Computed values

When the loss of one H atom from adsorbed CH₂CH₂OH to the Ru(0001) surface, leaving CHCH₂OH* and H* is calculated with harmonic transition-state theory on rev-vdW-DF2 (remark: this method missed its lab check on barriers), the log10 of the forward rate coefficient in s⁻¹ at 200 °C is 10.5, the log10 of the forward rate coefficient in s⁻¹ at 300 °C is 11.0, the log10 of the forward rate coefficient in s⁻¹ at 400 °C is 11.3 and the log10(k_rev/s⁻¹) at 300 °C, per site at unit coverages is 7.3.